[r2SCAN molecular dynamics] bare Si0.5Ge0.5(100), with buckled dimers (p(2×2)), recoil ejection of Si from the surface, kick 50° from the outward normal at a random open azimuth to the Si atom, which has 3 Si-Ge bonds to the surface and lies 0.88 Å below the highest atom, 1.22 nm² cell at 0 K, one trajectory after a recoil of 7.029 eV: restoring force on the silicon atom at t = 12.16 fs = -0.24 eV/Å, restoring force on the silicon atom at t = 22.95 fs = -0.17 eV/Å, restoring force on the silicon atom at t = 34.53 fs = 1.79 eV/Å, restoring force on the silicon atom at t = 47.98 fs = 1.86 eV/Å, restoring force on the silicon atom at t = 64.67 fs = 1.06 eV/Å, restoring force on the silicon atom at t = 87.41 fs = 0.46 eV/Å